Computed values

With PET-OMAD-S+D3(BJ) (machine-learned potential), we obtain for SiSeS (No. 46) a mixing energy relative to SiSe2 and SiS2 in the Ibam structure of 5.232 meV atom⁻¹.